DFT results

According to r2SCAN on HSE06 geometries, Fe on Si's site in beta-Si3N4 [P63/m] (charge +1, spin 5/2, about Cs symmetry, nucleus: N with 2 Si at 1.76 Å and 1 Fe at 2.00 Å, 2.0 Å from the atom with the most spin) (remark: a state with opposed spins is lower; not HSE06's ground state; in a test radical the isotropic part was over 25% off the all-electron value) has an isotropic part of the nitrogen-14 hyperfine tensor of 15.2 MHz and a ¹⁴N anisotropic hyperfine constant b (A∥ = a + 2b) of 5.50 MHz.